Computed values

Calculations on TiVGeSi<sub>3</sub> in C2 with WC yield a density of electronic states g(E) within roughly 0.2 eV on either side of the Fermi level of 0.345 states/eV per atom.
With PBE, we obtain for the (100) face of Ta<sub>4</sub>RuNi in I422 (6.3 Å thick) a density of electronic states g(E) within roughly 0.2 eV on either side of the Fermi level of 1.052 states/eV per atom.
Calculations on the (100) face of Zr<sub>2</sub>Au in I4/mmm (5.0 Å thick) with rev-vdW-DF2 yield a density of electronic states g(E) within roughly 0.2 eV on either side of the Fermi level of 1.367 states/eV per atom.
Calculations on the (010) face of ThReB<sub>4</sub> in Cmmm (14.3 Å thick) with r²SCAN yield a density of electronic states g(E) within roughly 0.2 eV on either side of the Fermi level of 0.275 states/eV per atom.
Calculations on the (10-10) surface of ZrTi2 in P6/mmm (12.1 Å film) with PBE yield a density of electronic states g(E) within roughly 0.2 eV on either side of the Fermi level of 1.416 states/eV per atom.
Calculations on the (110) surface of B2 RuAl in Pm-3m (8.4 Å film) with PBE yield a density of electronic states g(E) within roughly 0.2 eV on either side of the Fermi level of 0.858 states/eV per atom.
Calculations on Ni<sub>2</sub>B in I4/mcm with PBE+rVV10L yield a density of electronic states g(E) within roughly 0.2 eV on either side of the Fermi level of 0.628 states/eV per atom.
Calculations on the (11-20) face of ScAuGe in P6<sub>3</sub>mc (6.5 Å thick) with PBE yield a density of electronic states g(E) within roughly 0.2 eV on either side of the Fermi level of 0.504 states/eV per atom.